[DD-r2SCANH] post-perovskite Al₂O₃: calculated band gap Eg = 8.4 eV; vs measured: Al2O3 (sapphire, R-3c): band gap 9.0 eV (300 K)